Simulation summary

CdZn2TeIBr3 (C2221) | r2SCAN meta-GGA | shear modulus: 7 GPa | Young's modulus of elasticity: 17 GPa
NaGaSnO₄ (Pnma) | r2SCAN meta-GGA | shear modulus: 73 GPa | Young's modulus of elasticity: 187 GPa
ReRuOs (Ama2) | r2SCAN meta-GGA | shear modulus: 234 GPa | Young's modulus of elasticity: 585 GPa
Ge4SbAs7 (Pmc21) | r2SCAN+rVV10 | shear modulus: 19 GPa | Young's modulus of elasticity: 45 GPa
pyrochlore indium disilicate | r2SCAN meta-GGA | shear modulus: 109 GPa | Young's modulus of elasticity: 287 GPa
W₃Al (Fm-3m) | r2SCAN meta-GGA | shear modulus: 73 GPa | Young's modulus of elasticity: 200 GPa
CdSb₂ (Pna2₁) | r2SCAN meta-GGA | shear modulus: 17 GPa | Young's modulus of elasticity: 44 GPa
Cd2ZnI6 (Ccce) | r2SCAN meta-GGA | shear modulus: 5 GPa | Young's modulus of elasticity: 13 GPa
orthorhombic perovskite yttrium scandate | r2SCAN meta-GGA | shear modulus: 89 GPa | Young's modulus of elasticity: 230 GPa
Nd₂O₂(SO₄) (C2/c) | r2SCAN+rVV10 | shear modulus: 51 GPa | Young's modulus of elasticity: 134 GPa
Ba₄HgSi (I4) | DFT (PBEsol) | shear modulus: 10 GPa | Young's modulus of elasticity: 25 GPa
germanium selenide (Cmcm) | r2SCAN+D4 | shear modulus: 17 GPa | Young's modulus of elasticity: 42 GPa